First-principles data

Al2O3 (Pbcn)
functional: r²SCAN
shear modulus: 164 GPa
Young's modulus: 406 GPa
expt.: Al2O3 (R-3c): shear modulus 160 GPa (density 4000 kg/m3, read from graph); Al2O3 (α, R-3c): Young's modulus 380 GPa

B20 cobalt monosilicide (P2₁3, cubic)
functional: r²SCAN
shear modulus: 132.5 GPa
Young's modulus: 337 GPa

Zr₂Pd₂GaBi (I4̄2d, tetragonal)
functional: r²SCAN
shear modulus: 53 GPa
Young's modulus: 140 GPa

ZnAu₂O₄ (C2/c, monoclinic)
functional: r²SCAN
shear modulus: 48 GPa

Cu₂BeSiSe₄ (I4̄2m, tetragonal)
functional: r²SCAN
shear modulus: 36.5 GPa
Young's modulus: 94.4 GPa

NiGa (P2₁3, cubic)
functional: r²SCAN
shear modulus: 71 GPa
Young's modulus: 186 GPa

DyPt3Be2 (P6/mmm)
functional: r²SCAN
shear modulus: 103 GPa
Young's modulus: 259 GPa

Zn2SnO4 (P4122)
functional: r²SCAN
shear modulus: 65 GPa
Young's modulus: 172 GPa

LuScNi₃B₆ (Amm2, orthorhombic)
functional: r²SCAN
shear modulus: 149.7 GPa
Young's modulus: 363 GPa

Th₃Rh₂SnSb₂ (P3m1, trigonal)
functional: r²SCAN
shear modulus: 41 GPa
Young's modulus: 108 GPa

PuCr2B6 (Immm)
functional: r²SCAN
shear modulus: 213.8 GPa
Young's modulus: 496 GPa

3R-AgRhO₂
functional: r²SCAN
shear modulus: 39 GPa
Young's modulus: 110 GPa

CsAuO (I4/mmm)
functional: r²SCAN+rVV10
shear modulus: 11.3 GPa
Young's modulus: 30 GPa

HgSn(BO₃)₂ (R3̄, rhombohedral)
functional: r²SCAN
shear modulus: 40.6 GPa
Young's modulus: 111 GPa

Li₂NiZnGa₂ (P3̄m1, trigonal)
functional: r²SCAN
shear modulus: 48 GPa
Young's modulus: 120 GPa

ThBe₂B₆ (Immm, orthorhombic)
functional: r²SCAN
shear modulus: 155 GPa
Young's modulus: 367 GPa